DFT results

1T-ZrTe<sub>2</sub> [P-3m1] (+1.6% strain applied along the [1-100] axis) was studied in r2SCAN+D3(BJ), where its avg. transverse strain ε<sub>T</sub> equals -0.352 %. Co1 Fe5 Ge1 Mn1 [P2/m] (ordered P2/m structure with 32% unlike-atom pairs) was studied in r2SCAN, where its DOS near E<sub>F</sub> (about ±0.4 eV) equals 0.457 states/eV per atom, its degree of spin polarisation around E<sub>F</sub> equals -14.06 %, its largest on-site spin moment equals 3.131 μB and its relative energy E<sub>rel</sub> (reference: Pm ordering) equals -25.21 meV/atom.